DFT results

Task: estimate the DFT-r2SCAN result for Y2MgIr2 [P4/mbm, #127].
Answer: density 9.20 g/cm³, energy above competing phases 120 meV/atom, cohesive energy 5.52 eV/atom and states at Fermi level 0.58 per eV per atom

Task: estimate the DFT-HSE06 result for Sr4Ti3IrO12 [P4/m, #83].
Answer: density 6.14 g/cm³ and energy above competing phases -4 meV/atom

Q: What does r²SCAN+rVV10 give for ThOs4B4 [P42/n, #86]?
A: The density is 15.01 g/cm³, the energy above competing phases is -48 meV/atom, the cohesive energy is 7.80 eV/atom and the states at Fermi level is 0.05 per eV per atom.

Task: estimate the r²SCAN+rVV10 result for Bi2O2(SO4) [C2/c, #15].
Answer: density 7.80 g/cm³, energy above competing phases -60 meV/atom and cohesive energy 4.36 eV/atom

Task: estimate the r²SCAN+rVV10 result for Sr3Mg7Sn4 [C2/m].
Answer: density 3.97 g/cm³, energy above competing phases 31 meV/atom, cohesive energy 2.78 eV/atom and states at Fermi level 0.30 per eV per atom

Q: What does r²SCAN+rVV10 give for RuIn7Ga8Sb16 [I-42m, #121]?
A: The density is 5.73 g/cm³, the energy above competing phases is 91 meV/atom and the cohesive energy is 3.07 eV/atom.

Task: estimate the DFT-r2SCAN result for gamma-Y2Si2O7.
Answer: density 4.05 g/cm³, energy above competing phases -22 meV/atom and cohesive energy 6.89 eV/atom
Measurements on Y2Si2O7 (P21/c) find a density of 4.04 g/cm³ (γ, theoretical density).

Q: What does DFT-r2SCAN give for SmCoGa5 [P4/mmm, #123]?
A: The density is 7.62 g/cm³, the energy above competing phases is 8 meV/atom and the states at Fermi level is 0.26 per eV per atom.

Task: estimate the r²SCAN+rVV10 result for Cd32AlSe8S24 [Cm] (no spin).
Answer: density 4.99 g/cm³, cohesive energy 2.90 eV/atom and states at Fermi level 0.043 per eV per atom

Q: What does r²SCAN+rVV10 give for Ga4Bi3As [I-42m]?
A: The density is 7.02 g/cm³, the cohesive energy is 2.93 eV/atom and the states at Fermi level is 0.01 per eV per atom.

Task: estimate the r²SCAN+rVV10 result for Cd2GeSiAs4 [I-4, #82].
Answer: density 5.34 g/cm³, energy above competing phases 0 meV/atom and cohesive energy 3.13 eV/atom

Task: estimate the r²SCAN+rVV10 result for Hf2Zr2O [P-3m1, #164].
Answer: density 9.93 g/cm³, energy above competing phases 169 meV/atom, cohesive energy 6.71 eV/atom and states at Fermi level 0.62 per eV per atom